Calculated properties

formula  symmetry  system  theory  remark  result
quartz (silicon(IV) oxide)  P3$_2$21  arsenic–tin defect pair (As$_\text{Si}$–Sn$_\text{Si}$), defect charge 0, electron spin 1/2, point symmetry ~C1  r2SCAN on HSE06 geometries  this charge is never the stable one  total net spin on arsenic atoms 0.42 electrons; total net spin on oxygen atoms 0.56 electrons; total net spin on silicon atoms 0.02 electrons; total net spin on tin atoms 0.00 electrons
gallium monoarsenide  -  sulfur–vacancy defect pair (S$_\text{As}$–Vac$_\text{Ga}$), net charge -1, electron spin 1/2, roughly Cs local symmetry  HSE06 hybrid DFT  -  total net spin on arsenic atoms 0.85 electrons; total net spin on gallium atoms 0.15 electrons; total net spin on sulfur atoms 0.00 electrons